## PtAl₂ (platinum dialuminide) (#225), interstitial B (Bᵢ) diffusion, at rest B takes a site of Pt and pushes that atom out, at the highest saddle for diffusion in three dimensions, B next to 2 Al and 2 Pt
r2SCAN results
minimum B-Al distance: 2.00 angstrom
minimum B-Pt distance: 2.00 angstrom
shortest distance from B to any Al site of the undistorted host lattice: 1.48 angstrom
site-to-site distance d for the B jump: 1.74 angstrom